{"compound": "Ti2Mn2H", "space_group": "P4/mmm", "method": "r2SCAN meta-GGA", "heat of formation [eV per atom]": -0.20}
{"compound": "VMoN2", "space_group": "P63/mmc", "method": "r2SCAN meta-GGA", "total magnetic moment per atom [Bohr magnetons per atom]": 0.00}
{"compound": "orthorhombic Co4Si3", "space_group": "Pnma", "method": "PET-OMat, harmonic, on a structure that the potential relaxed and DFT didn't", "lowest Γ-point optical phonon frequency from a machine-learned potential (negative if imaginary) [cm-1]": 44, "ω_max(Γ) (MLIP, no LO-TO splitting) [cm-1]": 403, "lowest cell-doubling zone-boundary phonon frequency (MLIP, imaginary modes shown as negative) [cm-1]": 25, "most negative phonon frequency (MLIP, 0 if no imaginary modes) [cm-1]": 0, "highest phonon frequency from a machine-learned interatomic potential [cm-1]": 411, "MLIP-predicted mean phonon wavenumber [cm-1]": 244}
{"compound": "tetragonal CsAgF3", "space_group": "I4/mcm", "method": "r2SCAN meta-GGA", "density [g/cm3]": 5.53, "energy relative to competing phases [meV per atom]": -40, "cohesive energy of the solid [eV per atom]": 3.32}
{"compound": "MgTe", "space_group": "P42/mnm", "method": "an optimally tuned hybrid (PBE-based)", "optimally tuned short-range exact-exchange fraction [%]": 44.4, "mean-square spread of the Wannier orbital chosen for optimal tuning [Å²]": 2.81}
{"compound": "monoclinic Sr2InAlO5", "space_group": "P21/c", "method": "r2SCAN meta-GGA", "mean atomic volume [Å^3/atom]": 14.2}
{"compound": "trigonal NbNi2As3", "space_group": "P-3m1", "method": "r2SCAN+rVV10", "total magnetic moment per atom [Bohr magnetons per atom]": 0.00}
{"compound": "monoclinic W26S53", "space_group": "Pm", "method": "r2SCAN+D4", "bulk modulus [GPa]": 53}